First-principles data

rev-vdW-DF2//r2SCAN+rVV10 predicts that the reaction H(g) + CH3* → CH4(g) (abstraction by a radical) at a surface Si atom at a step's edge on otherwise H-covered 4H-SiC(000-1) with bilayer steps (a neighbouring Si bears H, 2.62 nm² cell) (remark: not checked against measurements) has a reaction energy from separated reactants to separated products of -1.24 eV.
PBEsol + Boltzmann transport with a constant relaxation time gives half-Heusler LiInSn in F-43m (r2SCAN structure) (remark: the same calculation in r2SCAN missed its lab check on Hall coefficients for a constant mean free path) a 295 K ordinary Hall coeff. (low field, − for electrons, + for holes) of -39.5 ×10⁻¹⁰ m³/C.